Formula	Symmetry	System	Method	Remark	E_f [eV/atom]	expt.
ordered Mg0.5Zn0.25Cd0.25O	P1, #1	atomic ordering with P1 symmetry	PBEsol	-	-1.94	-
ordered Ta1.5Nb0.5WCo	Pmm2, #25	-	HSE06	doubtful: a missing or small moment may come from starting with too little spin, or none	0.10	-
Fe4CoPt3B4	Amm2, #38	-	SOGGA	doubtful: it includes the strain energy of another functional's geometry	-0.20	-
SrPdAl2	P2_1/m, #11	-	PBEsol	doubtful: it relaxed to a cell whose proportions differ from the given one's by over 8%	-0.63	-
W3TaS2Se4Te2	P3m1, #156	P3m1 atomic arrangement with 4% mixed pairs	r²SCAN+D3(BJ)	-	-0.60	-
BaSnS3	Cmcm, #63	-	r²SCAN+SOC	-	-1.27	-
MgGe2O5	P-1, #2	-	vdW-DF2	doubtful: it includes the strain energy of another functional's geometry	-1.95	-
Co3Ni7	Amm2, #38	-	PET-OMat-S (machine-learned potential)	-	0.00	-
YZrSbO6	P-31m, #162	-	HSE06	-	-2.81	-
ScBiRu2O6	C2/m, #12	-	PBEsol	-	-1.28	-
TaCo4	I4/m, #87	-	SOGGA11	doubtful: it relaxed to a cell whose proportions differ from the given one's by over 8%	-0.09	-
Ti4C2AsSe	P-6m2, #187	-	r²SCAN	-	-1.15	-
ordered GaTe0.5S0.5	R3m, #160	-	rev-vdW-DF2	-	-0.46	-
Sc5SnTe4	I4/m, #87	-	PET-OMat-S (machine-learned potential)	-	-1.03	-
AgBiS	P1, #1	-	r²SCAN	-	-0.10	-
CaZnSn4	Immm, #71	-	r²SCAN	-	-0.17	-
HgWO4	C2/c, #15	-	r²SCAN	-	-1.65	formation enthalpy -937 kJ/mol, or -1.62 eV/atom (298 K)
Zn3CuSe4	P-43m	-	LDA	-	-0.49	-
Ti2CdI4	C2/m, #12	-	PBEsol	-	-0.71	-
Li2TiBr6	P-31m, #162	-	MACE-MPA-0+D3(BJ) (machine-learned potential)	-	-1.62	-
LiTiPtGa	P-43m, #215	-	WC	-	-0.57	-
MgPd5Ga2	I4/mmm, #139	-	PBEsol	-	-0.64	-
Ru6Ga5Sn	Cmmm, #65	-	PET-OMat-S (machine-learned potential)	-	-0.22	-
CaNiPt3S5O3	Cm	-	BLYP	not the ground state; doubtful: it includes the strain energy of another functional's geometry	-0.65	-